{"compound": "Lu2 O5 Ti1", "space_group": "No. 63", "method": "HSE06", "theoretical E_g (direct) [eV]": 4.87}
{"compound": "InSbBr6", "space_group": "C2", "method": "HSE06", "theoretical E_g (direct) [eV]": 3.35}